DFT results

HSEsol gives NaCaLuF6 (P3) a formation enthalpy of -3.9 eV atom⁻¹.
r2SCANh gives Ca32Ti7WN32 (P1) a calculated density of 3.30 g/cc and an energy relative to the most stable decomposition products of 9 meV per atom.
r2SCAN+rVV10 gives La3PtSi3 (Imm2) (remark: the magnetic order is undecided) a total magnetic moment per atom of 0.1 Bohr magnetons per atom.
a hydrogen-like model (on r2SCAN's band mass) gives the N<sub>O</sub> defect in aluminum monoxycarbide (R-3m, rhombohedral) (remark: a hydrogen-like estimate) an acceptor ionization energy of 0.07 eV and a trap depth of the deepest defect level, relative to the nearest band edge of 0.07 eV.
r2SCAN meta-GGA gives Sc8Te (I4/mmm) a maximum local moment m<sub>max</sub> of 0.30 μB, a magnetic polarization J of 0.01 T and a spin polarization ratio at the Fermi energy (absolute value) of 11 %.
r2SCAN meta-GGA predicts that olivine-type CaMgGeO<sub>4</sub> has a total magnetic moment per atom of 0.0 Bohr magnetons per atom.
r2SCAN meta-GGA gives Er<sub>5</sub>Ge<sub>3</sub>N (P6<sub>3</sub>/mcm, hexagonal) (remark: 4f moments left out) a total magnetic moment per atom of 0.0 Bohr magnetons per atom.
r2SCAN+rVV10 predicts that SrGeO<sub>2</sub> (Pmmn, orthorhombic) has a formation enthalpy of -2.3 eV atom⁻¹.
r2SCAN meta-GGA gives Ba<sub>3</sub>ZnSb<sub>2</sub>O<sub>9</sub> (P6<sub>3</sub>/mmc, hexagonal) a calculated density of 6.65 g/cc, an energy relative to the most stable decomposition products of -32 meV per atom and an E<sub>coh</sub> of 4.87 eV atom⁻¹.
r2SCAN meta-GGA gives AgAsO<sub>3</sub> (R-3, rhombohedral) a calculated density of 6.43 g/cc, an energy relative to the most stable decomposition products of -19 meV per atom and an E<sub>coh</sub> of 3.84 eV atom⁻¹.
r2SCAN meta-GGA predicts that a neutral Mg vacancy in orthorhombic MgGeN2 (Pna21) has a change in net spin moment caused by a single vacancy of 2 μB.
r2SCAN meta-GGA gives the (010) surface of PbZrO3 (Amm2) a surface energy of 1.2 J/m².
r2SCAN meta-GGA gives WFeB (Pnma, orthorhombic) a computed energy band gap of 0.0 eV.
r2SCAN+rVV10 predicts that SrAu<sub>5</sub>In (I-4m2, tetragonal) has a formation enthalpy of -0.5 eV atom⁻¹.
r2SCAN meta-GGA predicts that the (221) Pd<sub>7</sub>Se<sub>4</sub> surface (P2<sub>1</sub>2<sub>1</sub>2, orthorhombic) has a surface energy of 0.9 J/m².
r2SCAN+rVV10 gives the (201) surface of Cd2Si2SbP3 (C2) a surface energy of 0.8 J/m².